DFT (r2SCAN) run on RuGe (P63/mmc), started as wurtzite finished: E − E(P213) = 493.1 meV atom⁻¹
PET-OMAD-S (machine-learned potential) run on CsCl-type OsSi finished: E − E(P213) = -9.07 meV atom⁻¹